Calculated properties

Compound, Symmetry, System, Method, Remark, Result
reaction Ru(dmpd)2* → Ru(CH3C(CH)CHC(CH2)CH3)(dmpd)* + H* on Ru(0001), -, "dmpd: 2,4-dimethylpentadienyl", rev-vdW-DF2, this method puts whole depositions too far uphill, reaction energy (each species adsorbed separately) -3.03 eV
2H-MoTe2 (space group P63/mmc) with As replacing 1% of the Te atoms (2.6×10²⁰ cm⁻³), -, "non-SOC calculation, bulk layered phase, ordered array of charge-neutral dopants, undoped lattice constants from r2SCAN+rVV10", r²SCAN on r²SCAN+rVV10 geometries, not checked against measurements, shift of the valence band edge on doping (aligned at the host's cores) 0.060 eV; spectral weight kept by the valence band edge 84 %; share of the valence band edge on As 3.7 %; spin splitting of the valence band edge (minority minus majority) 0.014 eV; shift of the conduction band edge on doping (aligned at the host's cores) 0.014 eV; spectral weight kept by the conduction band edge 99 %
amorphous In-Ga-Zn-O (In:Ga:Zn = 2:3:1), -, "Ga atom (bonded to 5 O; to 4 O without the defect; 2.44 Å from the defect) at interstitial H (charge -1; as a hydroxyl; nearest metals Ga at 2.4 Å, Zn at 2.6 Å, In at 2.8 Å, Ga at 3.0 Å and Ga at 3.1 Å)", r2SCAN, "not checked against measurements; a learned potential made the glass; metals trap two of the electrons, and in HSE06 such forms are almost never as stable as charge +1; includes a lasting rearrangement of the glass; without the cell's charged background, about 0.2 eV higher per unit of positive charge; with the core hole its sign may differ", initial-state Ga 1s binding-energy shift (relative to its element's mean in the defect-free film) 0.01 eV; initial-state Ga 1s binding-energy shift (relative to the same atom without the defect) -0.11 eV
H-covered Ge(100)-(2×1) at 1 ML (one H per dimer atom), -, "reaction Ge-H* + AlCl3 → Ge-AlCl2* + HCl (ligand exchange on a hydrogen-ended surface), 1.28 nm² supercell", r²SCAN+rVV10, -, zero-point correction to the adsorption energy before reaction 0.02 eV
reaction Ir(C2H4)2(Cp)* + H* → Ir(C2H4)2* + CpH* on Ir(211), -, -, harmonic transition-state theory on optB88-vdW//rev-vdW-DF2, "the same calculation in rev-vdW-DF2 missed its lab check on barriers; a lower path, on which other bonds change too, may exist; the path's real top is probably higher; only an estimate, as no saddle converged", "log10 of the backward rate constant in s⁻¹ (300 °C, per site at unit coverages) -6.5"
heavily Ge-doped InAlP2 (P-4m2) with 6.25% substitution on the Al sublattice (6.8×10²⁰ cm⁻³), -, "ordered alloy supercell, periodic charge-neutral doping, pristine r2SCAN lattice constants, SOC not included", TASK on r²SCAN geometries, not checked against measurements, energy of the conduction valley at 0.21 of the way from Γ to Z relative to the band edge (undoped host) 0.113 eV; change on doping in the energy of the conduction valley at 0.21 of the way from Γ to Z relative to the band edge -0.041 eV; energy of the conduction valley at R relative to the band edge (undoped host) 0.117 eV; change on doping in the energy of the conduction valley at R relative to the band edge 0.013 eV
bare (111)-oriented aluminum surface, -, "Cl atom (bonded to W) of intact adsorbed WCl5, adsorbed at a surface density of 0.91 × 10¹⁴ per cm²", r²SCAN on r²SCAN+rVV10 geometries, "may be in another magnetic state; a charge-transfer final state, so the main line may lie higher", "Bader charge of Cl (with the core hole, counting its charge) 0.02 e; adsorbate's gain of Bader electrons with the core hole (which overstates the charge transfer) 0.91"
amorphous In-Ga-Zn oxide (In:Ga:Zn = 2:1:3), -, "In atom (bonded to 6 O; 2.61 Å from the defect) at interstitial H (charge +1; as a hydroxyl; nearest metals Zn at 2.4 Å, Zn at 2.4 Å, In at 2.5 Å, In at 2.6 Å and In at 2.7 Å)", HSE06 on r²SCAN geometries, "such values missed their lab check, which had only other elements; a learned potential made the glass; the sign means little, as η is near 1", quadrupole coupling C_Q of ¹¹⁵In -142 MHz
Mg at the Σ19 (331)[1-10] symmetric tilt grain boundary in fcc Cu, -, one solute atom per 1.11 nm², r2SCAN, not checked against measurements, free-surface segregation energy from a substitutional site in bulk Cu (negative if bound) (solute at its most stable site on either fracture surface) -0.77 eV
bare (110) face of RuAl, -, "C atom (bonded to H and 2 C, and to Al and Ru of the surface; one of 2 alike) of intact adsorbed (benzene)(1,3-cyclohexadiene)ruthenium, adsorbed at a surface density of 1.00 × 10¹⁴ per cm²", RPBE ΔSCF on r²SCAN+rVV10 geometries, "not checked against measurements; partly dissociated, with a bond stretched by over 18%; at best metastable, as a reacted form is lower", "core-level C 1s binding-energy shift (relative to C bonded to H, 2 C and Ru in gaseous Ru(C6H6)(chd), a mean over 6 such atoms, after adding the adsorbate-free surface's work function) -1.10 eV"
O vacancy with added 2 H near the interface of amorphous Al2O3 on ZnO(11-20), -, "ZnO side of interface 1, d = 0.5 Å", r2SCAN, one site in one model; not checked against measurements, passivation reaction energy (negative if exothermic) exchanging atoms with H2 molecules (Fermi level at mid-gap of ZnO) -2.06 eV
HZO, No. 7, "Va_O-Va_O complex, on the O site with 2 Hf + 1 Zr neighbours at a mean 2.11 Å and the O site with 2 Hf + 2 Zr neighbours at a mean 2.19 Å, net spin 0 μB at charge -2 and 1 μB at charge -3", DD-r²SCAN + one-dimensional multiphonon theory with HSE06 coupling, "one charge is never the lowest (negative U); the carrier changes its orbital on the way; from an extrapolated curve; such values missed their lab check badly, and real capture can be far faster", direct multiphonon capture cross-section at 300 K (electron capture at charge -2) 7.1e-18 cm²
the reaction PtF6* → PtF5* + F* on Si-terminated PtSi(011) (axes b < a < c) precovered with 17.7 Pt per nm², -, 1.58 nm² cell, rev-vdW-DF2, this method missed its lab check on clean surfaces' barriers, "activation barrier from the adsorbed reactant 0.83 eV; energy of the transition state relative to the gas-phase reactant -2.89 eV; energy of the transition state less that on the clean surface, both relative to the gas 3.50 eV"
amorphous In-Ga-Zn-O (In:Ga:Zn = 2:1:2), -, "O atom (bonded to 1 In and 2 Ga; 2.95 Å from the defect) at an O vacancy with one H 2.9 Å away (charge -1; as H on metal; the missing O was bonded to 2 Ga and 1 Zn; the metals nearest to the vacant site are In at 2.1 Å, In at 2.1 Å, Zn at 2.2 Å, Zn at 3.3 Å and Ga at 3.4 Å)", r2SCAN, "not checked against measurements; a learned potential made the glass; it may ionize in a larger cell; metals trap two of the electrons, and in HSE06 such forms are almost never as stable as charge +1; includes a lasting rearrangement of the glass; without the cell's charged background, about 0.2 eV higher per unit of positive charge; with the core hole its sign may differ", initial-state O 1s binding-energy shift (relative to its element's mean in the defect-free film) 0.24 eV; initial-state O 1s binding-energy shift (relative to the same atom without the defect) -0.30 eV
nitrogen vacancy near the Al2O3/Al0.25Ga0.75N(0001) interface, -, "6.1 Å into the Al0.25Ga0.75N from interface 2 (N-face (000-1) Al0.25Ga0.75N against Al2O3), site bonded to 4 Ga", HISS, one site in one model; a metastable level in HSE06; not converged with the cell's size; the same calculation in HSE06 missed its lab check, transition level above valence band of Al0.25Ga0.75N (+3/+2) 1.42 eV
"AlN(0001)-2x2 (clean, with Al adatoms)", -, "reaction B(C2H5)3(g) → B(C2H5)2* + C2H5* (dissociative adsorption; B(C2H5)2 goes to the Al adatom and C2H5 to the Al rest atom) at an adatom and the nearest rest atom (bare Al and bare Al), cell area 1.00 nm²", r²SCAN+rVV10, this method missed its lab check on barriers, activation barrier (from the adsorbed state) 0.72 eV; transition-state energy (relative to the separated reactants) -0.68 eV; reverse barrier 0.45 eV; overall barrier (largest rise from any state to a later one) 0.72 eV
GaF3(01-12) at its fivefold site, -, "ligand transfer F* + AlH(CH3)2 → H* + AlF(CH3)2, which hands H to a top Ga atom (originally bonded to 5 F), 2.01 nm² cell", RPBE//r²SCAN+rVV10, r2SCAN+rVV10 missed its lab check on barriers; a barrierless path may exist; a higher saddle may lie on the way; a lower path may exist; the saddle covers only a later part of the step; the saddle covers only part of the step; the saddle may be that of another motion, reverse barrier (from the adsorbed products) 0.19 eV
monoclinic HfO2, P21/c, Rh on Hf's site, HSE06, less sure for a partly filled d or f shell; a charge may not be stable; an unsure finite-size correction; the host's gap may be too narrow, transition level above valence band (-3/-5) 5.57 eV; transition level below conduction band (-3/-5) 0.16 eV
nitrided SiO2 layer on the basal faces of 4H-SiC, -, C atom (bonded to 1 O at 1.47 Å and 3 Si at 1.93 to 1.98 Å; 2.5 Å from the defect's centre; 0.6 Å into the 4H-SiC from the interface at the C face (000-1) of 4H-SiC) at interstitial H (charge +1; 2.3 Å into the 4H-SiC from the interface at the C face (000-1) of 4H-SiC) in a stack, HSE06 ΔSCF, atoms' shifts narrowly missed their lab check; one small model of the interface; not converged with the cell's size, core-level C 1s binding-energy shift (relative to the same atom without the defect) 0.66 eV
IGZO, No. 10, "Al_Ga-F_i complex, cation-ordered structure, total magnetic moment 1 μB for q = 0 and 0 μB for q = -1", HSE06 + one-dimensional multiphonon theory, "the carrier changes its orbital on the way; from an extrapolated curve; near or past the s-wave limit, so it only shows fast capture; such values missed their lab check badly, and real capture can be far faster", direct multiphonon capture cross-section at 300 K (hole capture at charge -1) 1.5e-12 cm²; direct multiphonon capture cross-section at 150 K (hole capture at charge -1) 3.6e-12 cm²; direct multiphonon capture cross-section at 450 K (hole capture at charge -1) 8.7e-13 cm²; direct multiphonon capture coefficient at 300 K (hole capture at charge -1) 1.2e-05 cm³/s; activation energy of the capture cross-section near 300 K (hole capture at charge -1) -0.03 eV
Be4(NO3)6O in the solid state, -, "molecular crystal, space group Pa-3, 8 formula units per primitive cell", r²SCAN-D4//rev-vdW-DF2, the same calculation in rev-vdW-DF2 missed its lab check on differences between like compounds, static sublimation energy (no vibrations) 125.2 kJ/mol; sublimation enthalpy at 298 K 120.3 kJ/mol; D4 dispersion part of the static sublimation energy 69.8 kJ/mol
one O atom on free-standing monolayer H-phase MoS2 with the closest cross-face pair of S vacancies, -, -, RPBE-D3(0) on r²SCAN+rVV10 geometries, "r2SCAN+rVV10 missed the one such barrier measured; bonds of the sheet break open; only between two bound sites, not for getting free; assumes that the spin changes freely; leaving the opening costs more; partly strain, at r2SCAN+rVV10's lattice constant", barrier to pass through the sheet from where it lands 1.37 eV
"rearranged, initially bare monoclinic ZrO2(001) surface at an adsorbed HCl coverage of 11.2 nm⁻²", -, 1.07 nm² supercell, r²SCAN+rVV10, "a rebuilt layer, which a real surface needn't reach; from a provisional projection", mean ICOHP of the intact back bonds to O before the modification (lifted surface Zr bonded to 5 Cl of the added atoms) -7.00 eV; mean ICOHP of the intact back bonds to O after the modification (lifted surface Zr bonded to 5 Cl of the added atoms) -2.73 eV
"Cl-covered Rh(111) at a coverage of 5.4 Cl atoms/nm², starting from the clean surface", -, "removal of one surface atom as Rh(g), 0.75 nm² supercell", rev-vdW-DF2//r²SCAN+rVV10, not checked against measurements; an upper bound; r2SCAN+rVV10's magnetism here may be an artefact, "removal energy (at the easiest site found, with any ligands taken from the surface) 6.92 eV"